Simulation summary

According to r2SCAN meta-GGA, Cd3MnFe4Ga4S16 (space group P1) has a calculated band-gap energy of 1.01 eV.